formula, space group, case, method, remark, result
CsCl-type TiCo(111) surface, -, -, r2SCAN meta-GGA, -, surface formation energy 2.71 J/m²
Ag2CdSnTe4, I-42m, -, r2SCAN+rVV10, -, density ρ 5.95 g/cm³; energy relative to the most stable decomposition products 24 meV atom⁻¹; energy of cohesion 2.84 eV/atom
Mg7Sn, P-6m2, -, r2SCAN meta-GGA, -, bulk modulus B_0 43 GPa
cadmium pyroantimonate, Fd-3m, -, HSE06 hybrid DFT, -, total magnetic moment per atom 0.00 μB per atom
LiPa3O8, Pm-3m, -, DD-r2SCANH with spin-orbit coupling, -, lowest direct band-to-band transition energy minus band gap in DD-r2SCANH 0.09 eV
Pt5Ge, C2/m, (023) surface, r2SCAN meta-GGA, -, r²SCAN adsorption energy of H -0.51 eV; r²SCAN adsorption energy of O 1.28 eV; r2SCAN-calculated ΔΔE_ads(H − O) -1.80 eV
In2Ir2O7(OH), P1, -, r2SCAN meta-GGA, -, density ρ 8.69 g/cm³; energy of cohesion 4.62 eV/atom; electronic density of states at the Fermi level N(E_F) 0.13 per eV per atom
Na4IrO4, I4/m, -, r2SCAN meta-GGA, -, total magnetic moment per atom 0.00 μB per atom
Cu2GeTeS2, Imm2, -, HSE06 hybrid DFT, -, theoretical energy gap 1.01 eV
Y4CS3, R-3m, -, r2SCAN+rVV10, -, cell volume per atom 19.9 Å³ per atom
Hf7SiO16, P1, -, r2SCAN meta-GGA, without LO-TO splitting, ω_max(Γ) 824 1/cm
BiAl2Se4, P4/nnc, -, HSEsol, -, cell volume per atom 26.6 Å³ per atom